Simulation summary

Formula; Space group; Case; Theory; Remark; Net p spin on the atom (in its PAW sphere) [electrons]
monoclinic HfO2; P21/c; Sr on Hf's site next to W on Hf's site, charge +1, spin 1/2, about C1 symmetry, nucleus: O with 1 O at 2.07 Å and 4 Hf at 2.21 to 2.49 Å, 2.07 Å from the atom with the most spin; HSE; this charge is never the stable one; 0.380
α-aluminum(III) oxide; -; Zr–Ca complex (Zr_Al–Ca_Al), charge +1, spin 1/2, about C1 symmetry, nucleus: O with 4 Al at 1.86 to 1.98 Å, 2.61 Å from the atom with the most spin; HSE; -; 0.020
monoclinic zirconium(IV) oxide; -; Se-on-O substitution (Se_O), charge +3, spin 1/2, on the O site with 3 Zr at a mean 2.09 Å, about C1 symmetry, nucleus: O with 1 Se at 2.04 Å and 3 Zr at 2.15 to 2.35 Å, 2.04 Å from the atom with the most spin; HSE; this charge is never the stable one; 0.089
hafnon (hafnium(IV) silicate); -; P–La complex (P_Si–La_Hf), charge -1, spin 1/2, about C1 symmetry, nucleus: O with 1 P at 1.61 Å and 2 Hf at 2.18 to 2.30 Å, 1.61 Å from the atom with the most spin; HSE; this charge is never the stable one; 0.027
aluminium nitride (AlN); -; vacancy–Ge complex (Vac_N–Ge_Al), charge -3, spin 1/2, about Cs symmetry, nucleus: N with 3 Al at 1.79 to 1.81 Å, 2.72 Å from the atom with the most spin, mean of 2 alike; HSE; -; 0.061